- tetragonal CsAcO₂ (space group P4/nmm), (102) face: r2SCAN+rVV10 ionisation energy 2.24 eV
- Co9Sn4Ge7 (space group R-3m): r²SCAN magnetic moment 0.00 Bohr magnetons per atom
- orthorhombic ZnBeS₂ (space group Pmc2₁): r²SCAN DOS effective mass of electrons mde 0.77 m0, hole density-of-states effective mass 0.99 m0, minimum CB to CB+1 separation ΔE_min around the CBM 0.22 eV, electron effective mass in the lightest direction 0.28 m0, m*e along the heaviest axis 0.74 m0, abs(Ec↑ − Ec↓) 0.00 eV
- YOs2B2 (space group Fddd), (111) surface: RPBE (remark: on (111), nearest to B and Os) DFT-RPBE N₂ dissociation barrier starting from the gas-phase molecule 0.37 eV, dissociation barrier of adsorbed N₂ (RPBE) 1.44 eV, ETS for N₂ dissociation in RPBE 0.37 eV, RPBE dissociative adsorption energy of N₂ (adjacent fragments) -0.95 eV